First-principles data

Q: What does r²SCAN give for a neutral vacant B site (Vac(B)) in Dy2CuB8O16 (P21/c) (site 4e at 0.13 0.69 0.12, B-rich)?
A: The defect formation enthalpy ΔHf is 9.35 eV.

Task: estimate the r²SCAN result for a random alloy of In0.5Sc1.5O3 (Ia-3).
Answer: average volume per atom 12.2 A^3/atom